With PBE+D3(BJ), we obtain for WMo3S3Se5 (P3m1) (-3% biaxial strain in the (0001) plane) a conduction-band effective mass of 0.43 m_e. With HSE06@PBE, we obtain for monoclinic SnGeSeTe (Pm) a theoretical VBM–CBM gap of 0.9 eV. Calculations on trigonal Fe₃CoPtNi (P3m1) (ε_biax = -0.75% in the (0001) plane) with GGA-PBEsol yield a magnetization M of 1.6 Bohr magnetons per atom. Calculations on monoclinic K₃TaNb₂O₉ (Cm) with SevenNet-0 (machine-learned potential) yield a formation energy of -2.6 eV per atom. With GW (G0W0@PBE), we obtain for wurtzite GaAs (P63mc) a theoretical minimum direct energy gap of 1.180 eV. When GaAs (sphalerite, F-43m) is measured, the band gap is 1.43 eV (at Γ). With MACE-MPA-0 (machine-learned potential), we obtain for monoclinic Lu₂TaNbO₈ (P2) (ε_biax = -1.2% in the (010) plane) a strain energy per atom of 3.418 meV per atom and a ⟨σ_∥⟩ (tension positive) of -3.713 GPa. With LAK, we obtain for BaSrZrHfO6 (F-43m) a formation energy of -3.7 eV per atom. Calculations on monoclinic AlB₂N₂P (Cm) (ε_[001] = -1.5%, uniaxial) with GW (G0W0@PBE) yield a theoretical VBM–CBM gap of 1.8 eV. Calculations on Ga6NP5 (C222) with GLLB-SC yield a theoretical VBM–CBM gap of 1.5 eV. Calculations on trigonal Co₂NiSn₆ (P3̄m1) with PET-OMat-S (machine-learned potential) yield an elastic modulus C44 of 39.63 GPa. With PBE+D3(BJ), we obtain for InN (P-6m2) an energy difference ΔE with respect to the wurtzite phase of 353.4 meV per atom. With PET-OMAD-S (machine-learned potential), we obtain for tetragonal In₄GaNAs₄ (I4̄m2) a lowest ω_opt(Γ) (< 0 if imaginary) of 38.74 cm^-1.